First-principles data

HSE06 hybrid DFT gives VAgGa2 (P4/mmm) a computed energy gap of 0.0 eV. DD-RSH-CAM predicts that In1 O4 Ta1 (Cmmm) (-1% uniaxial strain along [100]) has a computed energy gap of 5.1 eV. M05 predicts that Ga1 Mg2 N4 P1 (Pmn21) (+1.6% biaxial strain in the (001) plane, other dimensions held) has a computed energy gap of 5.0 eV. r²SCANh predicts that lithium niobate-type ZnGeO3 has a computed energy gap of 3.5 eV. HISS gives Sb2 V1 (I4/mcm) (on the lattice of FeSb2) a computed energy gap of 0.0 eV. HISS+SOC gives Ag1 Ba1 Ca1 Ir1 N1 (Imma) a computed energy gap of 0.0 eV. BEEF-vdW gives Mg2 Pd3 Sn1 (C2/m) a computed energy gap of 0.0 eV. HSE06 hybrid DFT predicts that In4Ga3AlAs8 (P-4m2) (on the lattice of In4Ga3AlSb8) has a computed energy gap of 0.0 eV. PBEsol+D3 gives Ag1 Be1 Cu1 S4 Si1 (I-4) a computed energy gap of 1.4 eV. PBE0 gives Al3 As4 Bi1 In2 (R3m) a computed energy gap of 1.0 eV. GW (G₀W₀@PBEsol) gives Pb2Zn3CdO6 (C2) a computed energy gap of 2.1 eV. r²SCAN50 gives Al1 As2 Ga3 P2 (P3m1) (+0.8% uniaxial strain along [1-100]) a computed energy gap of 4.0 eV.